Within DFT-r2SCAN, interstitial H near the Si₃N₄/GaN(11̄00) interface (0.0 Å from interface 2 on the GaN side, binds 1 N when charged +1 and 1 Si when charged -1) (remark: one site in one model; the defect moves or rebonds away from this site; the H stays a proton, with its electrons on the stack's own atoms; its depth differs with its charge; the same calculation in HSE06 missed its lab check) is found to have an effective correlation energy U (charge 0) of -1.29 eV.